Calculated properties

ZrMoN [P4/mmm] was studied in r2SCAN meta-GGA, where its magnetization M equals 0.00 μB/atom.
Within r²SCAN+rVV10, orthorhombic Zr2OSe3 [Pnma, orthorhombic] is found to have a calculated density of 5.87 g/cm3, a decomposition energy (negative if stable) of 75 meV per atom and a cohesive energy per atom of 5.87 eV/atom.